Computed values

[r2SCAN meta-GGA] low-density amorphous structure of InGaZnO4 at 4.75 grams per cubic centimetre, O atom (bonded to 1 In, 1 Ga and 2 Zn; 3.29 Å from the defect) at an O vacancy holding one H (charge +1; as H on metal; the missing O was bonded to 1 In, 2 Ga and 1 Zn; nearest metals Ga at 1.9 Å, Ga at 2.2 Å, In at 2.3 Å, Zn at 2.5 Å and Ga at 3.0 Å) (remark: not checked against measurements; a learned potential made the glass; without the cell's charged background, about 0.2 eV higher per unit of positive charge; with the core hole its sign may differ): O 1s XPS binding energy shift (initial-state approximation) referenced to the mean of all O sites in the defect-free film = 0.55 eV, O 1s BE shift (initial state only, same atom, defective minus pristine) = 0.06 eV